Calculated properties

r²SCAN predicts that the (110) facet of Mg3BN3 (P4/mmm, no. 123) has a γ_surf of 0.8 J m-2. r2SCAN+rVV10 gives the (011) surface of Li2HgSnSe4 (Pc) a γ_surf of 0.3 J m-2. RPBE predicts that the (130) surface of PdAg2S (Cmcm) has a γ_surf of 0.4 J m-2. r²SCAN predicts that the (0001) facet of Ge2Te3 (P-3, no. 147) has a γ_surf of 0.0 J m-2. r²SCAN predicts that the (02-21) surface of Cu3VTe3Se (R3m) (remark: may be polar) has a γ_surf of 0.5 J m-2. r²SCAN predicts that the (001) facet of Ta2Cu (I4/mcm, no. 140) has a γ_surf of 2.7 J m-2. r²SCAN predicts that the (20-1) facet of Hf3NiGe3 (C2/m, no. 12) (spin polarization neglected) has a γ_surf of 1.5 J m-2. r²SCAN gives the (011) facet of Zr3TaN2 (Cmcm, no. 63) a γ_surf of 2.1 J m-2. r²SCAN predicts that the (112) surface of MoMn2B4 (Immm) has a γ_surf of 2.0 J m-2. r2SCAN+rVV10 gives the (100) facet of Re4As5S4 (F-43m, no. 216) a γ_surf of 0.9 J m-2. r2SCAN+rVV10 gives the (10-10) surface of Cs3CuS2 (R-3c) a γ_surf of 0.3 J m-2. r²SCAN predicts that the (10-11) surface of SrPd6As4 (P-6m2) has a γ_surf of 0.8 J m-2. r2SCAN+rVV10 gives the (001) surface of Hg2Cd2ZnSe5 (I-4m2) a γ_surf of 0.2 J m-2. r²SCAN gives the (011) facet of BaYCuTe3 (Cmcm, no. 63) a γ_surf of 0.4 J m-2. r²SCAN predicts that the (120) facet of Ba24Zr5MoO36 (P-3, no. 147) has a γ_surf of 0.7 J m-2. r²SCAN predicts that the (001) facet of AgCu2PSe4 (I-42m, no. 121) (remark: may be polar) has a γ_surf of 0.6 J m-2. r2SCAN+rVV10 gives the (01-18) surface of MgAlAsTe (R3m) a γ_surf of 0.6 J m-2. r2SCAN+D4 gives the (01-13) facet of HfTeSe (P3m1, no. 156) a γ_surf of 0.4 J m-2. r2SCAN+rVV10 predicts that the (10-1) facet of TiTe3 (P21/m, no. 11) has a γ_surf of 0.2 J m-2. r²SCAN predicts that the (10-10) facet of Dy2Cu12Ga5 (R-3m, no. 166) has a γ_surf of 1.4 J m-2. r²SCAN predicts that the (01-12) facet of Ti3ON (R3c, no. 161) has a γ_surf of 2.0 J m-2. r2SCAN+U+rVV10 gives the (111) surface of Ti2WO6 (P-31m) a γ_surf of 1.4 J m-2. r2SCAN+rVV10 gives the (131) facet of CuCrAs2S6 (C2, no. 5) (remark: may be polar) a γ_surf of 0.3 J m-2. r²SCAN gives the (01-2) facet of Mg4Ti5MoO16 (P1, no. 1) a γ_surf of 1.1 J m-2.